Simulation summary

non-crystalline InGaZnO₄, O atom (neighbours Ga at 1.82 Å (which has 4 O), Ga at 1.84 Å (4 O), Ga at 2.01 Å (5 O); 2.35 Å from the defect) at interstitial H (charge -1; as H on metal; nearest metals In at 1.7 Å, Ga at 1.9 Å, Ga at 2.9 Å, In at 3.4 Å and In at 3.5 Å) by r²SCAN ΔSCF (remark: not checked against measurements; a learned potential made the glass; usually not the lowest form at this charge; without the cell's charged background, about 0.2 eV higher per unit of positive charge) => O 1s XPS binding energy shift vs. the mean over O atoms in the defect-free film -0.19 eV